DFT results

Formula & System & Method & Remark & Result \\
\hline
clean NiAl(110) & C atom (bonded to 3 H and C; one of 3 alike) of intact adsorbed tBuNH2, adsorbate coverage of 1.08 per nm² & r2SCAN ΔSCF on r2SCAN+rVV10 geometries & its lab check passed, but had no case like this; the hole is probably overscreened in this small cell & C 1s binding energy (referenced to the Fermi level, calibrated to one measured line) 285.11 eV \\
2H-molybdenum diselenide & Hf dopant on a Mo site, μi = μi(pure element) for every species & HSE06 hybrid DFT & a lower state may be missing; a hybrid suits this metal reservoir poorly; not checked against measurements & formation energy at the VBM for charge state 0 -0.67 eV \\
isolated neutral Be–Be diatomic system & lowest-lying state found, measured from the free-atom dissociation limit & scalar-relativistic PBE0 & not checked against measurements & V(r = 1.2 Å) 6.247 eV; V(r = 1.3 Å) 4.457 eV; V(r = 1.4 Å) 3.198 eV; V(r = 1.5 Å) 2.090 eV; V(r = 1.6 Å) 1.278 eV; V(r = 1.8 Å) 0.426 eV \\
bixbyite indium oxide & N at an interstitial site, minimum-energy configuration at every charge state & DD-r2SCAN & the supercell may bias an open shell's anisotropy; not checked against measurements & algebraically smallest eigenvalue of Pij, the elastic dipole tensor, in the +1 charge state with EF at the valence-band edge (positive if the crystal expands) 7.9 eV; intermediate principal value of the elastic dipole tensor (positive = expansive) for charge state +1, Fermi level at the VBM 10.9 eV; elastic dipole tensor, max. principal value (q = +1, EF at VBM, > 0 for expansion) 16.4 eV \\